| Formula | Symmetry | Case | Theory | Specific surface energy [J m-2] |
|---|---|---|---|---|
| InPPd5 | P4/mmm, tetragonal | (201) facet | DFT-r2SCAN | 1.53 |
| GePd3 | I4/mcm, tetragonal | (211) facet | r²SCAN+rVV10 | 1.77 |